Task: estimate the HSEsol result for a nanosheet of Br1 H1 I1 Y1 (R3m) (1L nanosheet) (remark: doubtful).
Answer: IP 6.91 eV